First-principles data

Compound & Space group & Case & Method & Remark & Result \\
\hline
orthorhombic HfSe₄Ti & Pmn2₁, No. 31 & fixed HfTiS₄ cell & r2SCAN meta-GGA & doubtful: the result may have an error that comes from the set-up or the analysis & mean distance from the Se site to its first shell of neighbours 2.503 Å \\
tetragonal AcLiPb₂Se₄ & I4/mmm, No. 139 & - & r2SCAN meta-GGA & without LO-TO splitting & top optical phonon 157 cm-1 \\
orthorhombic Mo₃Ta₅ & Pmm2, No. 25 & - & optB88-vdW & - & density of states within about 0.2 eV of the Fermi level 0.805 states/eV per atom \\
monoclinic AlGaO₈Ta₂ & Cm, No. 8 & - & r2SCAN meta-GGA & - & energy of formation -2.93 eV/atom \\
monoclinic Cd₂GeO₄ & C2/m, No. 12 & fixed Cd₂HfO₄ cell & r2SCAN meta-GGA & without LO-TO splitting & top optical phonon 632 cm-1 \\
YWO4 & Cmmm & - & MACE-MPA-0 (machine-learned potential) & - & lowest optical phonon at the zone centre (negative if imaginary) 91.15 cm⁻¹ \\
monoclinic HfW & P2₁/m, No. 11 & - & HSE06 hybrid DFT & - & calculated band gap 0.00 eV \\
MnCr2S4 & P-1 & - & r2SCAN meta-GGA & doubtful & mean electron mass 0.88 m_e \\